Simulation summary

Task: estimate the DFT-r2SCAN result for Mg3CaBa2 in P4/mmm, no. 123.
Answer: ρ × λ (worst axis) 23.7 ×10⁻¹⁶ Ω m²

Task: estimate the DFT-r2SCAN result for Ca2Y2Zn3 in R-3m.
Answer: ρ × λ (worst axis) 53.9 ×10⁻¹⁶ Ω m²